Simulation summary

formula, symmetry, case, functional, remark, result
silicon, Fd3̄m, "Pd occupying an interstitial site at a (111) extrinsic fault, q = 0", r2SCAN (VASP), not checked against measurements, "ΔE_seg (most stable site in or adjacent to the fault, < 0 if bound) -0.060 eV"
Al(CH3)3F adsorbed on Al-terminated Al3Ta(110), -, -, rev-vdW-DF2, -, q_Bader(ads) -0.95 e; work function shift on adsorption at 1 adsorbate per 1.4 nm² 0.71 eV; harmonic ν_max of the adsorbate 2989 cm-1
zinc-blende CdS, F-43m, interstitial Ru, DD-RSH-CAM, a lower state may be missing; this method missed its lab check on levels, "zero-phonon line energy E_ZPL for capture of an electron by the defect with charge +2 1.36 eV; reorganization energy for electron capture by the q = +2 defect 0.47 eV; average phonon energy ⟨ħω⟩ for electron trapping at a defect of charge +2 29 meV; Huang–Rhys factor (lower bound) for electron capture in the +2 charge state 16.2; classical electron capture barrier ΔE_b (initial charge +2) 0.42 eV; free-to-bound emission peak (radiative electron capture, initial q = +2) 0.89 eV"
the reaction SiF2* → SiF* + F* on Si/Ti-terminated Ti5Si3(0001), -, -, r2SCAN+rVV10//rev-vdW-DF2, "not checked against measurements; run without spin, with rev-vdW-DF2's change with spin added; the program warned about an electronic state", ΔE of reaction with adsorbates at infinite separation -0.69 eV